Simulation summary

Formula; Symmetry; Case; Theory; Remark; Result
C-type Y2O3; -; Si_Y-Zr_Y complex, charge +1, spin 1/2, on the Y site with 6 O at a mean 2.28 Å and the Y site with 6 O at a mean 2.28 Å, about C1 symmetry, nucleus: Si with 4 O at 1.66 to 1.69 Å, part of the defect, 3.84 Å from the atom with the most spin; r2SCAN on HSE06 geometries; "this charge is never the stable one; the isotropic part lacks core polarization"; "isotropic HFCC of ²⁹Si -23.5 MHz; axial component b of the ²⁹Si hyperfine tensor (A∥ = a + 2b) -0.91 MHz"
an extra Ni atom in amorphous GeO2; -; charge +2, Fermi level at mid-gap, mean over cells' lowest sites; PBEsol on r2SCAN geometries; "not checked against measurements; a learned potential made the glass"; "solution energy with bulk nickel as the reference state 1.25 eV; solution energy relative to a free Ni atom -4.21 eV"
amorphous indium gallium zinc oxide with an atomic ratio of In:Ga:Zn = 2:1:2; -; "Zn atom (with a share of the trapped electrons; neighbours O at 1.91 and 1.97 Å; nearest metal Ga at 2.49 Å; 1.5 Å from the defect) at an O vacancy (charge 0; the missing O was bonded to 2 In, 1 Ga and 1 Zn; nearest metals Zn at 1.5 Å, Ga at 1.6 Å, In at 2.7 Å, In at 2.7 Å and Zn at 3.2 Å)"; HSE06 on r2SCAN geometries; "such values missed their lab check; a learned potential made the glass"; "nuclear quadrupole coupling constant C_Q of ⁶⁷Zn 44.3 MHz; η (EFG) 0.55"
Si(100)-(2×1), with one H on each dimer atom; -; "C atom (in C5HCuF6O2; bonded to H and 2 C) of the adsorbed product of the step Si-H* + Cu(hfac)2 → Si-Cu(hfac)* + Hhfac, coverage 0.85 per nm²"; r2SCAN ΔSCF on r2SCAN+rVV10 geometries; "its lab check passed, but had no case like this; the product may have lower forms"; BE(C 1s) relative to E_vac of the surface prior to adsorption (single-line experimental calibration) 289.22 eV
atomic F adsorbed on Ru/Si-terminated CsCl-type RuSi(110) precovered with 14.4 F per nm²; -; lateral cell area: 0.97 nm²; optB88-vdW//rev-vdW-DF2; "the same calculation in rev-vdW-DF2 missed its lab check on clean surfaces; the surface itself rearranges; the layer rearranges into a lower form than its reference; an adsorbed state may be short-lived; the layer has a lower arrangement that the search missed; the search may have missed a lower arrangement of the layer; may include a further rebuilding of the surface; the layer is metastable"; ΔE_ads (negative for stable adsorption) -4.23 eV
AlEt3 adsorbed on bare GaAs(110); -; coverage 0.74 per nm², intact; rev-vdW-DF2//r2SCAN+rVV10; "the same calculation in r2SCAN+rVV10 missed its lab check; partly dissociated, with a bond stretched by over 18%; counts from the monomer, though the vapour can be largely dimers"; binding energy to the surface (negative if bound) -1.26 eV
the reaction Pt(CH2CHCH2)2* → Pt(CH2CHCH2)(CH2CHCH)* + H* on Si-terminated PtSi(011) (axes b < a < c) precovered with 17.7 Pt per nm²; -; 1.58 nm² cell; rev-vdW-DF2; "this method missed its lab check on clean surfaces' barriers; the surface itself rearranges; DFT didn't follow the whole path"; forward barrier Ea,fwd, referenced to the adsorbed reactant 1.31 eV
monoclinic Ga2O3; -; Pd_Ga, defect charge 0, S = 1/2, Ga position (6 × O, d_avg = 2.00 Å), ~C1 point symmetry; PBEsol on HSE06 geometries; -; "integrated spin density summed over all Ga sites 0.02 electrons; integrated spin density summed over all O sites 0.42 electrons; integrated spin density summed over all Pd sites 0.56 electrons"
amorphous In-Ga-Zn oxide (In:Ga:Zn = 3:2:1); -; "Zn atom (with a share of the trapped electrons; neighbours O at 1.94, 2.04 and 2.21 Å; nearest metal Ga at 2.51 Å; 1.56 Å from the defect) at an O vacancy (charge 0; the missing O was bonded to 1 Ga and 3 Zn; nearest metals Zn at 1.6 Å, Ga at 1.7 Å, Zn at 2.3 Å, Zn at 2.5 Å and In at 3.2 Å)"; HSE06 on r2SCAN geometries; "such values missed their lab check; a learned potential made the glass; the sign means little, as η is near 1"; "nuclear quadrupole coupling constant C_Q of ⁶⁷Zn 21.6 MHz; η (EFG) 0.94"
reaction RuCp2* → Ru(cyclo[CCHCHCHCH])(Cp)* + H* on Ru(10-15) precovered with 1.8 (Cp) per nm²; -; lateral cell area: 1.69 nm²; RPBE//rev-vdW-DF2; "an adsorbate's ring lies on the surface, and has nearly left its metal; the reactant is unbound in this method, so this means little"; forward barrier Ea,fwd, referenced to the adsorbed reactant 0.39 eV
surface reaction SiHF* → SiF* + H* over ZrSi2(021), Si-terminated, axes c < a < b; -; -; optB88-vdW//rev-vdW-DF2; not checked against measurements; energy of reaction with all species adsorbed separately -0.52 eV
H3O⁺-mediated Si–N hydrolysis in the SiN_x cluster model Si(NHSiH3)(OH)2-NHSiH3 in aqueous acid; -; 1 M etchant, 3 more waters treated explicitly, associative channel; LC-ωPBE-D3(BJ)/SMD//B3LYP-D4; "this method missed its lab check; ωB97M-V's Si-N barriers are far below those from measured etch rates"; log10 of the pseudo-first-order Eyring rate constant per bond in s⁻¹ at 25 °C and 1 mol/L etchant 4.4
gaseous SiH2(NEtMe); -; name: (ethylmethylamido)dihydridosilicon; G0W0@ωB97X-D3(BJ)//ωB97X-D3(BJ); not checked against measurements; "binding energy of occupied level 7, counted from the highest, with levels of like energy grouped 12.4 eV; binding energy of occupied level 8, counted from the highest, with levels of like energy grouped 12.8 eV; binding energy of occupied level 9, counted from the highest, with levels of like energy grouped 13.4 eV; binding energy of occupied level 10, counted from the highest, with levels of like energy grouped 14.2 eV; binding energy of occupied level 11, counted from the highest, with levels of like energy grouped 15.2 eV; binding energy of occupied level 12, counted from the highest, with levels of like energy grouped 15.5 eV"
cubic BN; -; V_N-H_i complex, charge +1, spin 1/2, about C3v symmetry, nucleus: N with 4 B at 1.54 to 1.56 Å, 2.21 Å from the atom with the most spin, mean of 3 alike; HSE06 hybrid DFT; -; "¹⁴N HFC principal value Aii (lowest in magnitude) 3.17 MHz; ¹⁴N A-tensor eigenvalue of intermediate magnitude 3.25 MHz; largest-magnitude principal component of the nitrogen-14 hyperfine interaction 6.10 MHz; core-polarization contribution to the ¹⁴N isotropic hyperfine coupling constant -0.53 MHz"
clean (0001) surface of cobalt; -; "C atom (in C2H6In; bonded to 3 H and In; one of 2 alike) of the adsorbed product of the step InMe3 → InMe2* + Me*, surface concentration Γ = 1.19 nm⁻²"; r2SCAN ΔSCF on r2SCAN+rVV10 geometries; "not checked against measurements; the product may have lower forms"; "chemical shift ΔEb of the C 1s core level, vacuum-referenced by adding the adsorbate-free surface's work function, relative to C bound to 3 H and In in an isolated In(CH3)3 molecule -1.38 eV; initial-state part of the C 1s shift (relative to C bonded to 3 H and In in gaseous InMe3, after adding the adsorbate-free surface's work function) 0.81 eV; final-state (screening) part of the C 1s shift (relative to C bonded to 3 H and In in gaseous InMe3, after adding the adsorbate-free surface's work function) -2.19 eV"
reaction Mo((CH3)3CN)2(N(CH3)2)2(g) + 2 SiH3CH3(g) → MoSi2(s) + 2 (CH3)3CNH2(g) + 2 CH3NCH2(g) + C2H4(g) + 3 H2(g); -; -; rev-vdW-DF2; this method missed its lab check, putting depositions too far uphill; "E_elec(products) − E_elec(reactants) 0.95 eV; reaction free energy at 200 °C with each gas at 1 bar -2.34 eV; reaction free energy at 300 °C with each gas at 1 bar -2.96 eV; reaction free energy at 400 °C with each gas at 1 bar -3.60 eV"
amorphous indium-gallium oxide (1:5 In:Ga); -; "O atom (bonded to 3 Ga; 2.44 Å from the defect) at an O vacancy holding two H (charge +2; as one H on metal and a hydroxyl; the missing O was bonded to 3 Ga; nearest metals Ga at 1.9 Å, Ga at 2.2 Å, Ga at 2.3 Å, In at 3.5 Å and Ga at 3.7 Å)"; HSE06 on r2SCAN geometries; "such values missed their lab check; a learned potential made the glass"; ¹⁷O quadrupole coupling C_Q (eQV_zz/h) 4.83 MHz
monoclinic ZrO2; -; Ge_Zr-Si_Zr complex, charge 0, C1 symmetry, local vibrational mode: the highest of 2, mainly a stretch of O-Si; r2SCAN meta-GGA; -; "normalized kinetic energy distribution (KED) weight in the mode for a neighboring O atom 1.64 Å away from the defect's Si 0.70; fraction of the mode's kinetic energy localized on the defect's Si atom 0.20; normalized kinetic energy distribution (KED) weight in the mode for a neighboring O atom 1.71 Å away from the defect's Si 0.05"
amorphous indium-zinc oxide (2:1 In:Zn); -; In atom (bonded to 6 O at 2.05 to 2.52 Å), melt-quench model no. 5, without defects; LAK on r2SCAN geometries; "such values missed their lab check, which had only other elements; a learned potential made the glass"; C_Q(¹¹⁵In) -185 MHz
product complex of the vapor-phase ligand redistribution IrCl3 + AlH(CH3)2 → IrHCl2 + Al(CH3)2Cl; -; spin triplet; ωB97X-D3(BJ); -; "r(Al–Cl) for the bond made in the reaction 2.16 Å; Mayer bond index of the Al-Cl bond that the reaction creates 1.02"
Zr2Si; I4/mcm; atomic site-swapping disorder, chemical long-range order 0.74 on a scale from 0 for random to 1 for ordered, stationary atoms, mean over directions; r2SCAN + Kubo-Greenwood on PBEsol geometries; not checked against measurements; residual electrical resistivity 188 μΩ cm
a single Zn adatom at a B step (with a triangular microfacet) of Rh(111); -; -; transition-state theory on r2SCAN+rVV10 with PBEsol's prefactor; "this method missed its lab check on barriers; the slab's magnetism may be an artefact; only a scale, as the barrier is under 3 kT"; "terrace diffusion hop rate per path at 250 °C 1.4e+11 s⁻¹; terrace diffusion hop rate per path at 400 °C 2.5e+11 s⁻¹"
bare Mo(110); -; "band of the bend of CH bonded to two C and two Mo (mixed with the C-C stretch of CH bonded to two C and two Mo; C-C stretch of CH bonded to two C and Mo; the 2nd highest in wavenumber of 7 such; one mode per cell) at the reacting site before the step C5H5* → C5H4* + H* (earlier: Cp is adsorbed alone), 1.1 nm² cell"; r2SCAN+rVV10; such values missed their lab check in r2SCAN+rVV10; ν̃_harm 1289 cm^-1
the aqueous cleavage of the Si-O bond of Si(CH3)(OH)2-OSiH3 (a cluster model of a low-k organosilicate) by OH⁻; -; 2 further explicit waters, etchant at 1 mol/L, associative path; PBE0-D3(BJ)/SMD//B3LYP-D4; this method missed its lab check; "free energy of activation ΔG_act (25 °C, max. rise from reactants or any prior minimum) 60.1 kJ mol⁻¹; log10 of the pseudo-first-order Eyring rate constant per bond in s⁻¹ at 25 °C and 1 mol/L etchant 2.3"